Calculated properties

ZrO2:Si (Pca2₁, Si on 6.25% of cation sites), (111) epitaxial film, -1% biaxial strain, alloy modeled by one Zr30Si2O64 SQS
functional: r2SCAN+rVV10
average Z*_Born(Si): 4.19 e
average Z*_Born(Zr): 5.34 e
average Z*_Born(O): -2.64 e

tetragonal (P42/nmc) Hf0.5Zr0.5O2 with Si on 3.12% of the cation sites and uncompensated vacancies on 1.56% of the O sites, stress-free, one quasi-random Zr16Hf15SiO63 cell
functional: r2SCAN+rVV10
average Z*_Born(Si): 3.73 e
average Z*_Born(Hf): 5.34 e
average Z*_Born(Zr): 5.26 e
average Z*_Born(O): -2.67 e

Si-doped tetragonal Hf0.5Zr0.5O2 (P42/nmc) with 6.25% of the cation sites substituted, σ = 0, single SQS configuration, Hf15Zr15Si2O64
functional: r2SCAN+rVV10
remark: the tetragonal cell is distorted, and is tetragonal only on average; the cell is held, and may deform if free
average Z*_Born(Si): 3.88 e
average Z*_Born(Hf): 5.26 e
average Z*_Born(Zr): 5.35 e
average Z*_Born(O): -2.61 e